The reaction P (adatom) + Ge (top layer) → P (top layer) + Ge (adatom) (an adatom's exchange into the top layer) on clean germanium-terminated silicon (001) surface, 2×1 (2.36 nm² cell) was studied in r²SCAN+rVV10 (remark: not checked against measurements), where its energy of the products relative to the reactants equals -0.30 eV.